First-principles data

Task: estimate the HSE06 result for stannite Cu2HgSiTe4 (I-42m) (+2% uniaxial strain along [100]).
Answer: atomic volume 28 Å3/atom

Q: What does MACE-MPA-0 (machine-learned potential) give for TiMoTaO6 (P-31c)?
A: The atomic volume is 12 Å3/atom.

Task: estimate the WC result for ordered Rb₀.₅Na₂.₅As (Immm).
Answer: atomic volume 32 Å3/atom

Task: estimate the AM05 result for Ti₆N₆TeS₂ (P-31m).
Answer: atomic volume 13 Å3/atom

Q: What does r²SCAN give for Sr2LuInTe4 (P2/m)?
A: The atomic volume is 35 Å3/atom.

Q: What does HSE12+SOC give for Sc₅PdSi₄ (P4/mmm)?
A: The atomic volume is 18 Å3/atom.

Q: What does PBEsol give for In₆AlAs₆Sb (R3m)?
A: The atomic volume is 28 Å3/atom.

Q: What does PBEsol give for InGeP (P63mc)?
A: The atomic volume is 21 Å3/atom.